DFT results

hexagonal PdCo7 (space group P-6m2, #187) | r²SCAN | density of states within about 0.2 eV of the Fermi level: 0.771 states/eV per atom | spin polarisation near the Fermi level: -68.07 % | largest spin moment on one atom: 1.888 μB